Computed values

## RuPt₈ in I4/mmm, tetragonal, (110) slab, thickness t = 11.7 Å
DFT-HSE06 results
remark: doubtful: it includes the strain energy of another functional's geometry
surface energy: 1.87 J/m²

## Al₅As₂Sb₃ in R3m, rhombohedral, (112̄0) slab, thickness t = 4.2 Å
DFT-r2SCAN results
surface energy: 0.54 J/m²

## LiNbTe₂ in P6₃/mmc, hexagonal, neutral lithium antisite on the niobium site (Li_Nb), vs. pure elements, 32 atoms/cell
DFT-PBEsol results
remark: doubtful
formation energy E_f: 1.31 eV

## Sc₂SiS, film with its surfaces parallel to the (112̄0) planes, thickness ≈ 7 Å, indexed as {110} in the underlying cubic cell
rev-vdW-DF2 results
electron work function: 4.08 eV

## gamma-tellurium(IV) oxide, (100) slab, thickness t = 10.7 Å
DFT-HSE06 results
VBM depth below vacuum: 7.41 eV

## Ca₂Pd₃Ag in R3̄m, rhombohedral, neutral silver antisite on the palladium site (Ag_Pd), vs. pure elements, 24 atoms/cell
DFT-r2SCAN results
formation energy E_f: 0.63 eV

## PdAuBi₄ in P2₁/c, monoclinic, (010) slab, thickness t = 10.2 Å
DFT-r2SCAN results
average nearest-neighbour interatomic distance: 2.745 Å
slab thickness d between the centres of the outermost atoms: 8.204 Å
shortest interatomic distance d_min: 2.714 Å

## BaMgLa₂O₅ in Immm, orthorhombic, substitutional cesium on the barium site (Cs_Ba), site fraction 1/5
MS1 results
remark: doubtful: it includes the strain energy of another functional's geometry
substitutional energy: 4.14 eV

## Zn₄S₃Se in P6₃mc, hexagonal, substitutional phosphorus on the selenium site (P_Se), site fraction 1/6
DFT-r2SCAN results
a-axis lattice constant: 3.841 Å
c: 25.31 Å
average distance from the dopant site to its 4 nearest neighbors: 2.304 Å
change in average atomic volume: -0.605 %

## Ba₂GaSn₆ in Fm3̄m, cubic, substitutional aluminum on the gallium site (Al_Ga), site fraction 1/4
DFT-HSE06 results
N(E) within ~0.4 eV of EF: 0.457 states/eV per atom

## WP₄ in C2/c, monoclinic
DFT-PBEsol results
Debye temperature from elastic constants: 520.6 K

## CuNi3Sn2Sb in Cm, (010) surface, 9.9 Å film
DFT-PBEsol results
theoretical E_gap: 0.00 eV

## VCu5Al2 in Pmmm, neutral Cu-on-V antisite, 32-atom cell, from the pure elements
DFT-HSE06 results
remark: doubtful: it includes the strain energy of another functional's geometry
formation energy E_f: 0.50 eV

## Ti₂MoGe₂Si₄ in C222, orthorhombic, (001) slab, thickness t = 6.5 Å
DFT-r2SCAN results
electron work function: 3.79 eV

## RbNdO₂ in R3̄m, rhombohedral, (112̄0) slab, thickness t = 3.6 Å
DFT-r2SCAN results
net spin moment: 0.75 μ_B/atom

## Cu₄Zn₂SiGeS₄Te₄ in Amm2, orthorhombic
DFT-r2SCAN results
average distance d_avg from Si to the 4 nearest atoms: 2.354 Å

## YPd5Ga in P4/mmm, Cd substituting for Ga, 1 in 4
DFT-HSE06 results
substitutional energy: 2.05 eV

## IrRh2Pt in R-3m, (11-20) surface, 4.1 Å film
PBEsol+DMFT results
theoretical E_gap: 0.00 eV

## BaLa₄ in I4/mmm, tetragonal, (101) slab, thickness t = 7.3 Å
r2SCAN+SOC results
electron work function: 2.67 eV

## EuCoO₃ perovskite, (001) slab, thickness t = 10.5 Å
DFT-HSE06 results
VBM depth below vacuum: 6.67 eV

## InAlS₃ in Cmc2₁, orthorhombic
HSE06+D3(BJ) results
theoretical E_gap: 3.05 eV

## FeCo3Ga4 in P4/mmm
PBEsol+DMFT results
largest local d moment surviving at long times in the paramagnet: 1.587 μ_B
largest instantaneous d-shell magnetic moment: 2.187 μ_B
quasiparticle mass enhancement: 3.027

## Pt12Ni3Cu in P4/mmm, Ag substituting for Pt (site 3 of 5), 8.33% Ag
DFT-PBEsol results
N(E) within ~0.4 eV of EF: 1.274 states/eV per atom
spin polarisation near the Fermi level: -22.18 %
max. atomic spin moment ms: 0.660 μ_B

## Hf3Zr2C2N3 in C2/m, Bi substituting for Hf (next to 3 C and 3 N), 1 in 9
DFT-r2SCAN results
N(E) within ~0.4 eV of EF: 0.222 states/eV per atom